DFT results

1. hexagonal titanium(0001) covered by cubic Pd3Sn(111): r2SCAN+rVV10 interfacial work of separation 4.46 J m⁻², shortest nearest-neighbor distance across the interface 2.68 Å, contact potential difference -0.03 eV
2. rhombohedral magnesium cyanamide (01-12) covered by monoclinic scandium niobate (010): r2SCAN+rVV10 interfacial work of separation 1.01 J m⁻², shortest nearest-neighbor distance across the interface 2.13 Å, dipole potential step across the interface 0.24 eV
3. rhombohedral KPrS2(10-14) covered by tetragonal NbRu(111): r2SCAN+rVV10 (remark: this method failed a lab check: work of separation) interfacial work of separation 1.77 J m⁻²
4. tetragonal tantalum tetratelluride (100) covered by tetragonal niobium tetratelluride (100): r2SCAN+rVV10 interfacial work of separation 0.54 J m⁻², shortest nearest-neighbor distance across the interface 2.96 Å, contact potential difference -0.03 eV
5. P-6m2 MoP(10-10) on Fmmm Rb2P3(111): r2SCAN+rVV10 (remark: this method failed a lab check: work of separation) interfacial work of separation 0.58 J m⁻²
6. interface between titanium nitride (001) and N-terminated ε-Fe2N-structured ditantalum nitride (11−21): r2SCAN+rVV10 interfacial work of separation 1.80 J m⁻², W_adh (upper limit 2 × metal surface energy) 1.80 J m⁻², Young's contact angle 89 degrees, interfacial spacing d 1.76 Å
7. orthorhombic silver copper sulfide (001) covered by cubic vanadium dihydride (111): r2SCAN+rVV10 (remark: this method failed a lab check: work of separation) interfacial work of separation 1.55 J m⁻²
8. interface between magnesium(0001) and anti-rutile-structured dititanium nitride (111): r2SCAN+rVV10 interfacial work of separation 1.85 J m⁻², W_adh (upper limit 2 × metal surface energy) 1.33 J m⁻², Young's contact angle 0 degrees, interfacial spacing d 2.29 Å
9. cubic gallium arsenide (110) covered by tetragonal barium ditelluride (112): r2SCAN+rVV10 interfacial work of separation 0.65 J m⁻², shortest nearest-neighbor distance across the interface 2.67 Å, dipole potential step across the interface -0.91 eV
10. CuPd(110) on N-ended Ta2N(11−21) (ε-Fe2N structure): r2SCAN+rVV10 (remark: this method failed its lab check) interfacial work of separation 2.67 J m⁻², W_adh (upper limit 2 × metal surface energy) 2.67 J m⁻², Young's contact angle 68 degrees
11. interface between yttrium(0001) and TiSi-terminated Mn5Si3-structured pentatitanium trisilicide (0001): r2SCAN+rVV10 interfacial work of separation 2.91 J m⁻², W_adh (upper limit 2 × metal surface energy) 2.42 J m⁻², Young's contact angle 0 degrees, interfacial spacing d 2.12 Å
12. tetragonal praseodymium oxychloride (001) covered by fcc nickel(100): r2SCAN+rVV10 (remark: this method failed a lab check: work of separation) interfacial work of separation 0.89 J m⁻²